Computed values

| compound | method | nearest Ta neighbor distance in the transition-state geometry of the most favorable hop [Å] | transition-state height above the clean surface's topmost atom, for the lowest-barrier hop [Å] | Bader charge at the saddle point of the lowest-barrier hop [e] | unsigned Hirshfeld spin moment of the adatom in the transition state for the easiest hop [μ_B] |
|---|---|---|---|---|---|
| isolated molybdenum adatom on the (110) surface of tantalum subjected to 1.5% tensile biaxial strain | r2SCAN+rVV10 | 2.42 | 1.82 | -0.43 | 0.89 |